First-principles data

Formula & Symmetry & System & Theory & Remark & Result \\
\hline
dissociation of adsorbed CH3NH2 into adsorbed CH3NH and H on the Al/Sc-terminated Al3Sc(111) surface & - & - & harmonic transition-state theory on RPBE//rev-vdW-DF2 & - & log10 of the forward rate constant in s⁻¹ (200 °C) 2.0; log10 of the forward rate constant in s⁻¹ (300 °C) 4.0; log10 of the forward rate constant in s⁻¹ (400 °C) 5.4; log10 of the backward rate constant in s⁻¹ (300 °C, per site at unit coverages) 2.6; log10 of the reaction probability per collision from the gas (300 °C) -7.2 \\
amorphous-phase Ga2O3 & - & Ga atom (bonded to 4 O; 3.38 Å from the defect) at an O vacancy holding one H (charge +1; as H on metal; the missing O was bonded to 3 Ga; nearest metals Ga at 1.7 Å, Ga at 1.9 Å, Ga at 2.5 Å, Ga at 3.1 Å and Ga at 3.5 Å) & r²SCAN & such values missed their lab check; a learned potential made the glass; the sign means little, as η is near 1 & quadrupole coupling C_Q of ⁷¹Ga -11.8 MHz; field-gradient asymmetry η 0.91 \\
organosilicate glass (SiCOH) with two methyl groups to three Si (modelled as Si27C18O45H54) & - & reaction Si-O + HCl → Si-Cl + H-O of one molecule with one Si-O bond, at one 1.62 Å bond picked as typical, with the attacked Si bonded to 4 O, and the leaving O to 2 Si at an angle of 145° to the bond & r2SCAN on r2SCAN+rVV10 geometries & barely checked against measurements; the glass is a bond-switching model; probably about 0.2 eV too low, to judge by coupled cluster on molecules & transition-state energy (relative to the free gas and the empty glass) 1.51 eV; activation barrier (from the molecule's lowest state beside the bond) 1.66 eV \\
ligand-exchange intermediate for ZrCl4(g) + Al(C2H5)3(g) → Zr(C2H5)Cl3(g) + Al(C2H5)2Cl(g) & - & spin singlet, original and newly formed bonds coexisting & ωB97X-D3(BJ) & - & Al-Cl distance (bond that the reaction forms) 2.24 Å; Al-Cl Mayer bond order (bond that the reaction forms) 0.72 \\
dangling bond of Ge3≡Ge• type near the Ge(001)/SiO2 interface & - & 0.7 Å into the Ge from interface 1, total charge +1, reaction: Ge-H + H on an anion → bare Ge + H2 & HSE & one path at one site in one model; the reactants have a lower arrangement; not checked against measurements & forward barrier 0.64 eV; reaction energy (final less initial state) 0.33 eV \\
gaseous VCl3(NMe2)⁺ & - & singlet, cation of: trichloro(dimethylamido)vanadium & PBE0-D3(BJ)//ωB97X-D3(BJ) & - & electronic energy of the triplet relative to the singlet 0.51 eV \\
K adatom on free-standing monolayer 2H-WSe2 & - & - & HSE & a carrier spreads over the cell; such sites, shapes and spins missed their lab check & net spin moment (charge 0) 1 μB; distance from the K atom to its nearest neighbour, Se (charge 0) 3.23 Å; height of the K atom above the sheet's outer atomic plane (charge 0) 2.58 Å; Bader charge of the K atom (charge 0) 0.89 e \\
amorphous 2:1:2 indium-gallium-zinc oxide & - & In atom (bonded to 6 O; to 4 O without the defect; 3.13 Å from the defect) at an O vacancy (charge +2; the missing O was bonded to 1 In, 1 Ga and 1 Zn; nearest metals Zn at 2.3 Å, Ga at 2.7 Å, In at 3.0 Å, In at 3.1 Å and Ga at 3.4 Å) & HSE06 on r2SCAN geometries & such values missed their lab check, which had only other elements; a learned potential made the glass & quadrupole coupling C_Q of ¹¹⁵In -209 MHz \\
B_Si at the (131) twin boundary in C54 TiSi2 & - & most stable site, one solute atom per 0.73 nm², with a the shortest axis and c the longest & r²SCAN & - & shortest B-Si distance from the solute 2.05 Å; shortest B-Ti distance from the solute 2.40 Å; Bader charge of the B solute -1.65 e; Voronoi volume of the B solute 12.2 Å³ \\
amorphous InGaZnO4 & - & Zn atom (bonded to 4 O; 2.37 Å from the defect) at an O vacancy holding two H (charge +2; as one H on metal and a hydroxyl; the missing O was bonded to 1 In, 1 Ga and 1 Zn; nearest metals Ga at 1.8 Å, In at 2.4 Å, Zn at 2.5 Å, Zn at 3.0 Å and Ga at 3.6 Å) & LAK on r2SCAN geometries & such values missed their lab check; a learned potential made the glass; the sign means little, as η is near 1 & quadrupole coupling C_Q of ⁶⁷Zn -41.6 MHz \\
beta-Si3N4 & P63/m & O on N's site, on the N site with 3 Si neighbours at a mean 1.73 Å, net spin 1 μB at charge 0 and 0 μB at charge -1 & HSE06 + one-dimensional multiphonon theory & one charge is never the lowest (negative U); other routes probably dominate; such values missed their lab check badly, and real capture can be far faster & direct multiphonon capture cross-section at 300 K (hole capture at charge -1) 2e-23 cm²; direct multiphonon capture cross-section at 150 K (hole capture at charge -1) 7.7e-24 cm²; direct multiphonon capture cross-section at 450 K (hole capture at charge -1) 1.2e-22 cm²; direct multiphonon capture coefficient at 300 K (hole capture at charge -1) 2.4e-16 cm³/s; activation energy of the capture cross-section near 300 K (hole capture at charge -1) 0.08 eV \\
cluster of 3 Mo atoms on the clean Ta termination of θ-TaN(0001) & - & energetically preferred flat adsorption geometry & GGA-PBEsol & - & shortest Mo-Mo distance within the cluster 2.25 Å; shortest distance to a surface Ta atom 2.42 Å; net Bader charge on the cluster -0.85 e; net Hirshfeld spin moment on the cluster 0.0 μB; adhesion energy against the free cluster frozen in this shape (positive if bound) 13.10 eV \\